DFT results

[r2SCAN] (11-20) rhombohedral ordered In0.4Ga0.6P0.2Sb0.8 surface (R3m, rhombohedral), 6.5 Å thin film: γ_surf = 0.5 J m-2